At the AM05 level, vacancy-ordered double perovskite rubidium hexachlorotellurate (-1.2% (001) biaxial strain) shows an energy relative to the unstrained cell of 0.479 meV/atom and a mean in-plane stress, positive in tension of -0.200 GPa. At the r2SCAN meta-GGA level, AgCu₂Bi in F4̄3m, no. 216 shows a volume of 18 Å³/atom. According to SevenNet-0 (machine-learned potential), MgCdSn₂O₆ in R3, no. 146 has a lowest optical phonon at the zone centre (negative if imaginary) of 112.1 cm⁻¹. At the DFT-LDA level, hcp Zn in P63/mmc (+2% uniaxial strain along [0001]) shows a density of states within about 0.2 eV of the Fermi level of 0.193 states/eV per atom. According to MACE-MPA-0 (machine-learned potential), GeAl₂O₄ in Fd3̄m, no. 227 (remark: doubtful: the cell is unstable against strain in DFT) has an elastic constant C11 of 206.6 GPa, an elastic constant C12 of 135.5 GPa and an elastic constant C44 of -57.09 GPa. According to PET-OMAD-S (machine-learned potential), Ta₂MoSe₈ in Cmmm, no. 65 has a bulk modulus of 74 GPa. According to revPBE+D3(BJ), Ga₃InAs₄ in Cm, no. 8 (remark: doubtful: it includes the strain energy of another functional's geometry) has an energy of formation of -0.2 eV/atom. At the DFT (PBEsol) level, La2ScInO6 in Fm-3m shows a volume of 14 Å³/atom. According to DFT (PBE), a 2D sheet of NbMoSe₂Te₂ (both in-plane lattice constants changed by +1.5%) (remark: doubtful) has a work function of 4.9 eV. According to DFT (PBE), Sn2Ge3Si3 in Cm (+0.8% uniaxial strain along [001]) has a volume of 25 Å³/atom. At the DFT (PBEsol) level, PtNiGeSi in Pmn2₁, no. 31 shows a calculated band gap of 0.0 eV. According to PET-OMat-S+D3(BJ) (machine-learned potential), a 2D sheet of BiSb₅Te₉ (in-plane uniaxial ε = +2%, ⊥ shortest lattice translation, other dimensions kept constant) has an energy relative to the unstrained cell of 2.087 meV/atom and a uniaxial stress, positive in tension of 1.011 N/m.